First-principles data

Calculations on Ga2Al2PSb3 (Pmm2) with PET-OMat-S (machine-learned potential) yield a G$_{Hill}$ of 31.39 GPa, a Hill-averaged Young's modulus of 78.43 GPa, a maximum zone-centre phonon frequency ω$_{max}$ of the modelled cell of 392.1 1/cm, a ν$_{VRH}$ of 0.249, an empirical Vickers hardness estimate of 4.740 GPa and a polycrystalline P-wave velocity of 4.601 km s⁻¹. Calculations on the Va$_{I}^{0}$ defect in I3 Ru1 (P-31m) (24 atoms per supercell) with r²SCAN+rVV10 yield an electronic DOS in a window of about ±0.4 eV centered on the Fermi energy of 0.820 states/eV per atom, a spin polarisation near the Fermi level of -46.88 %, a total spin magnetic moment of the cell of 4.968 μB and a maximum atom-resolved spin moment of 0.593 μB. Calculations on Sn substituting for Ga (site 2 of 3) in Ga5AlSb6 (Pmm2) (1 in 10) with DFT-r2SCAN (remark: doubtful) yield a substitutional energy of 1.05 eV. With HSE06+D3(BJ), we obtain for Pb substituting for In in InGaSeTe (P63mc) (1 in 8) (remark: doubtful) a total spin magnetic moment of the cell of 0.500 μB and a maximum atom-resolved spin moment of 0.086 μB.